Simulation summary

Formula  Symmetry  System  Method  Remark  Result
Al2O11Sr4Ti2  I4/mmm, No. 139  -  r2SCAN  -  formation energy -3.3 eV/atom
NdHo2O4I  Cmcm  -  PBE  -  density 7.35 g/cm³; energy above competing phases 46 meV/atom
B4LaRe  Cmmm, No. 65  -  r2SCAN  -  volume 11 Å³/atom
YFe2B2  I4/mmm  -  r2SCAN  the magnetic order is undecided  largest atomic moment 1.71 μB; magnetisation 0.58 T; size of the spin polarisation at Fermi level 4 %; lead of parallel spins over the best other order 0.0 meV per magnetic atom
CoMn2  Pnma, No. 62  -  r2SCAN  -  volume 13 Å³/atom
S6SnSrZr2  Pmn2_1, No. 31  -  r2SCAN  -  density 4.12 g/cm³; energy above competing phases 41 meV/atom; cohesive energy 5.07 eV/atom
BrH6ISi2  P2_1, No. 4  -  r²SCAN+D4  -  volume 19 Å³/atom
HfNNaO  R-3m, No. 166  -  r²SCAN+rVV10  -  volume 12 Å³/atom
Cl7GaPb2  Pmn2_1, No. 31  -  r²SCAN+rVV10  -  formation energy -1.4 eV/atom
O6Ru2Sr  P-31m, No. 162  transition: Néel  r²SCAN linear response  -  mean-field Néel temperature by linear response 820 K; Curie-Weiss temperature by linear response -894 K; magnon bandwidth by linear response 170 meV; magnon speed by linear response 60.6 km/s
silver pertechnetate (AgTcO4)  I-42m, No. 121  -  r2SCAN  -  density 4.94 g/cm³; energy above competing phases 44 meV/atom; cohesive energy 4.60 eV/atom
SrLaV2O6  P1  -  r²SCAN+U  -  volume 12 Å³/atom